Calculations on α-WO3 (P4/ncc) (+1.5% uniaxial deformation along [001]) with PBEsol (remark: doubtful) yield a reflectance (589 nm) of 28.43 %, a refractive index at a wavelength of 589 nm of 3.060, an extinction coefficient at 589 nm of 0.787, a refractive index at a wavelength of 193 nm of 1.318 and an extinction coefficient at 193 nm of 1.039. Experiment gives unstrained WO3 (P21/c) a refractive index of 2.5 (single crystal, 298 K, mean of principal indices, modified Chaulnes method).
With r2SCAN, we obtain for Mn2Au5 (C2/m) (spin-unpolarized) a reflectance (589 nm) of 65.15 %, an extinction coefficient at 589 nm of 4.298 and an extinction coefficient at 193 nm of 1.716.
Calculations on In5GeS4 (I4/m) (with the lattice vectors of Sc5GeS4) with PBEsol yield a reflectance (589 nm) of 31.91 %, a refractive index at a wavelength of 589 nm of 2.533, an extinction coefficient at 589 nm of 1.549, a refractive index at a wavelength of 193 nm of 1.213 and an extinction coefficient at 193 nm of 2.440.
Calculations on ordered Mg0.2Cd0.4Zn0.4O (C2221) with r2SCAN yield a reflectance (589 nm) of 12.83 %, a refractive index at a wavelength of 589 nm of 2.034, an extinction coefficient at 589 nm of 0.358, a refractive index at a wavelength of 193 nm of 1.903, an extinction coefficient at 193 nm of 0.492 and a photon energy at which the absorption coefficient reaches 10 μm⁻¹ of 2.702 eV.
Calculations on YLuTi2O6 (P-3m1) (on the lattice of YLuAl2O6) with r2SCAN yield a reflectance (589 nm) of 29.35 %, a refractive index at a wavelength of 589 nm of 1.159, an extinction coefficient at 589 nm of 1.378, a refractive index at a wavelength of 193 nm of 2.262 and an extinction coefficient at 193 nm of 0.779.
Calculations on Sc3GeN2 (P63/mmc) (6 GPa) with r2SCAN yield a reflectance (589 nm) of 50.51 %, a refractive index at a wavelength of 589 nm of 2.372, an extinction coefficient at 589 nm of 2.793, a refractive index at a wavelength of 193 nm of 1.958 and an extinction coefficient at 193 nm of 1.782.
With mBEEF, we obtain for W2C (P-31m) a reflectance (589 nm) of 51.81 %, a refractive index at a wavelength of 589 nm of 3.401, an extinction coefficient at 589 nm of 2.977, a refractive index at a wavelength of 193 nm of 2.240 and an extinction coefficient at 193 nm of 2.282.
Calculations on SrP3 (C2/m) with PBEsol yield a reflectance (589 nm) of 40.02 %, a refractive index at a wavelength of 589 nm of 4.125, an extinction coefficient at 589 nm of 1.114, a refractive index at a wavelength of 193 nm of 1.688 and an extinction coefficient at 193 nm of 2.470.